Calculated properties

| crystal | theory | result |
|---|---|---|
| GaN (cubic, dopant Mg, dopant density 10^16/cm³, growth temp. 850 °C, anion share 1) | VASP (PBEsol) | acceptor transition level relative to the VBM 0.127 eV |
| Cu2O, doped with 10^18.5 cm⁻³ Li, grown at 1100 °C with anion share 0.3 | Our DFT code (r2SCAN) | acceptor transition level relative to the VBM 0.145 eV; common logarithm of the compensating charge per cubic centimetre 17.31 |
| Al- and Bi-doped GeO2 (N_Al = 10^16.3 cm⁻³, N_Bi = 10^16 cm⁻³, T_growth = 600 °C, anion share = 1) | VASP (PBEsol) | acceptor transition level relative to the VBM 0.112 eV |